Simulation summary

formula  symmetry  method  result
V6Ni6C  Fd-3m  PBE  calculated k-mesh bandgap (can be wider than the actual bandgap, values under 0.1 eV given as 0) 0.00 eV
beta1-Cu₃Al  Fm3̄m, no. 225  MS2  average DOS within approximately ±0.2 eV of the Fermi level 0.264 states/eV per atom; ⟨vF⟩ 11.88 10⁵ m/s